Computed values

rev-vdW-DF2 gives diffusion of subsurface B toward the Al/Sc-terminated Al<sub>3</sub>Sc(111) surface (1.1 B atoms/nm², from the most stable subsurface site within 2.15 Å of the surface to the most stable surface site) (remark: not checked against measurements; a host atom moved far off its site) an overall barrier (without zero-point energy) of 0.71 eV, a zero-point correction to the barrier of -0.02 eV and a rate prefactor (300 °C) of 1e+13 s⁻¹.